At the r²SCAN level, recoil-free γ-ray resonance absorption by iridium-193 in Ni3Ru2Ir4 [C2/m, no. 12] shows an average isomer shift relative to Ir metal of 0.83 mm/s.
According to r²SCAN, Na3Sc2V3O12 [Ia-3d, no. 230] has a heat of formation of -2.89 eV/atom.